| Crystal | Symmetry | Functional | Remark | Result |
|---|---|---|---|---|
| Cs2KAg3C6 | #12 | GGA-PBEsol | doubtful: it relaxed to a cell whose proportions differ from the given one's by over 8% | hole mass (harmonic mean over directions) 0.965 m_e; shear modulus (Hill average) 12.62 GPa; Young's modulus (Hill average) 32.76 GPa; highest zone-centre vibration of the computed cell 1974 cm⁻¹; energy of mixing from CsAgC2 and KAgC2 in the P4/mmm structure 9.292 meV/atom; Poisson's ratio (Hill average) 0.298 |
| NaK2TlBr4 | #65 | r²SCAN | - | hole mass (harmonic mean over directions) 2.017 m_e; highest zone-centre vibration of the computed cell 150.4 cm⁻¹; energy of mixing from NaTl3Br4 and NaK3Br4 in the Cmmm structure -4.691 meV/atom |
| Ba3PdO4 | I4/mmm | r²SCAN | doubtful | hole mass (harmonic mean over directions) 2.033 m_e |
| ZrTi2Pt3Si3 | #156 | DFT-LDA | - | hole mass (harmonic mean over directions) 0.672 m_e |
| Fr3CsCuBr3 | #38 | vdW-DF2 | doubtful | hole mass (harmonic mean over directions) 2.188 m_e |
| Hf2ZrS2Se4 | #12 | optB88-vdW | - | hole mass (harmonic mean over directions) 0.374 m_e |
| Ag2CdSnSeS3 | Pm | HISS | - | hole mass (harmonic mean over directions) 0.438 m_e |
| AgRbK2OI2 | #107 | HSE | doubtful | hole mass (harmonic mean over directions) 3.123 m_e |
| Mg2GeO4 | #70 | r²SCAN | - | hole mass (harmonic mean over directions) 1.514 m_e |
| Pb3SnS2Se2 | R-3m | r²SCAN | doubtful | hole mass (harmonic mean over directions) 0.109 m_e |
| KNa2BP2 | #139 | TASK | - | hole mass (harmonic mean over directions) 1.154 m_e |
| PdIn2F6 | #225 | GGA-PBEsol | - | hole mass (harmonic mean over directions) 1.615 m_e; shear modulus (Hill average) 4.97 GPa; Young's modulus (Hill average) 13.85 GPa; elastic constant C11 29.84 GPa; elastic constant C12 17.14 GPa; elastic constant C44 4.22 GPa |
| Be4SO7 | #216 | GGA-PBEsol | doubtful | hole mass (harmonic mean over directions) 1.395 m_e |
| Zn2Ge2P3Sb | #5 | r²SCAN | - | hole mass (harmonic mean over directions) 0.184 m_e |
| Pb5Se4Te | #166 | GGA-PBEsol | doubtful: the gap is so narrow that the bands may be inverted | hole mass (harmonic mean over directions) 0.097 m_e |
| MgSn5Te6 | #12 | r²SCAN | - | hole mass (harmonic mean over directions) 0.101 m_e |
| Hf2CN4 | P-3m1 | r²SCAN | - | hole mass (harmonic mean over directions) 1.333 m_e |
| Sr3Sc2Au2O5Se2 | I4/mmm | DFT-LDA | - | hole mass (harmonic mean over directions) 0.539 m_e |
| BaZnAsH | P4/nmm | TASK | - | hole mass (harmonic mean over directions) 0.523 m_e |
| InAl2P2As | #119 | GGA-PBEsol | - | hole mass (harmonic mean over directions) 0.245 m_e; shear modulus (Hill average) 38.72 GPa; Young's modulus (Hill average) 99.11 GPa; elastic constant C11 135.3 GPa; elastic constant C12 33.11 GPa |
| Al3InSe8 | #8 | r2SCAN+D3(BJ) | - | hole mass (harmonic mean over directions) 0.608 m_e; highest zone-centre vibration of the computed cell 368.1 cm⁻¹ |
| Ca3GeO5 | #215 | rVV10 | - | hole mass (harmonic mean over directions) 2.103 m_e |
| Ga6NP4As | #146 | GGA-PBEsol | - | hole mass (harmonic mean over directions) 0.351 m_e; shear modulus (Hill average) 54.28 GPa; Young's modulus (Hill average) 135.7 GPa; elastic constant C11 170.1 GPa; elastic constant C12 58.83 GPa; elastic constant C13 38.66 GPa |
| AcLu3O6 | #8 | HSE | - | hole mass (harmonic mean over directions) 1.150 m_e; shear modulus (Hill average) 45.93 GPa; Young's modulus (Hill average) 124.3 GPa; highest zone-centre vibration of the computed cell 613.9 cm⁻¹; energy of mixing from Ac2O3 and Lu2O3 in the P-3m1 structure 38.80 meV/atom; Poisson's ratio (Hill average) 0.353 |
| LiInSnTe3Se | #1 | mBJ | - | hole mass (harmonic mean over directions) 0.440 m_e |
| Ba2SrPbPt2O6 | Cm | r²SCAN | - | hole mass (harmonic mean over directions) 1.641 m_e; highest zone-centre vibration of the computed cell 583.3 cm⁻¹; energy of mixing from BaSrPtO3 and BaPbPtO3 in the C2/m structure -0.363 meV/atom |
| KInO2 | #164 | MGGAC | doubtful | hole mass (harmonic mean over directions) 1.656 m_e |
| Fr4CuBr3 | #65 | GGA-PBEsol | - | hole mass (harmonic mean over directions) 1.407 m_e; shear modulus (Hill average) 4.88 GPa; Young's modulus (Hill average) 12.71 GPa; Poisson's ratio (Hill average) 0.302; longitudinal speed of sound in a polycrystal 1.843 km/s |
| Cs4K2Rb2SeS3 | #42 | GGA-PBEsol | doubtful | hole mass (harmonic mean over directions) 2.101 m_e |
| BaSr2CaTe4 | #10 | MGGAC | - | hole mass (harmonic mean over directions) 0.445 m_e |
| NaClF6 | #148 | r²SCAN | - | hole mass (harmonic mean over directions) 1.835 m_e; elastic constant C11 22.26 GPa; elastic constant C12 17.27 GPa; elastic constant C13 19.53 GPa; elastic constant C33 58.08 GPa |
| Au3NbSe2STe | #8 | r²SCAN | - | hole mass (harmonic mean over directions) 0.413 m_e; highest zone-centre vibration of the computed cell 375.7 cm⁻¹; energy of mixing from Au3NbSe3Te and Au3NbS3Te in the R3m structure -1.669 meV/atom |